formula; symmetry; system; method; result; experimental value
AgAsSe2; P2/c, no. 13; -; r²SCAN; ΔH_f -0.1 eV per atom; AgAsSe2 (phase not stated): formation enthalpy = -54.4 kJ/mol (298 K, EMF)
AuCsI2Cl; I4/mmm, no. 139; -; r²SCAN; V/N 39 Å³ per atom; -
AlPO4 (aluminum phosphate); P6_3, no. 173; -; DD-r2SCANH; DD-r²SCANH direct–fundamental gap difference E_g,dir − E_g 0.00 eV; -
WB3P5; P6_3mc, no. 186; compare: mixture; PBEsol against the same mixture; formation energy with respect to competing phases (PBEsol) 40 meV atom⁻¹; -